DFT results

With r2SCAN molecular dynamics, we obtain for a PKA on the Ga sublattice of gallium monophosphide (GaP) (F4̄3m) (bonded to 4 P, 144-atom cell at 0 K, kicked along [0.27 -0.77 1], 48° from pointing at a bonded neighbour, on a line that passes 0.9 Å from the Ga atom 3.8 Å ahead) (remark: not checked against measurements; from the kinematics of one head-on collision with a free atom) a lowest Xe ion impact energy that can deliver the threshold recoil for any residual damage of 13.8 eV and a minimum incident electron energy to transfer the threshold displacement energy (any surviving defect) of 306 keV.
Calculations on an Al atom (in AlCl2; bonded to 2 Cl, and to 2 O of the surface) of the adsorbed product of the step O-H* + AlCl3 → O-AlCl2* + HCl on In₂O₃(111) (bixbyite, hydroxylated, bridging OH: 3.4 nm⁻²) (coverage 0.56 per nm²) with PBEsol ΔSCF on r2SCAN+rVV10 geometries (remark: its lab check passed, but had no case like this; its calibration, in a metal, may not carry over; the product may have lower forms) yield a binding energy Eb of the aluminum 2p3/2 level with respect to the vacuum level of the surface without adsorbates (calibrated to one measured line) of 78.54 eV.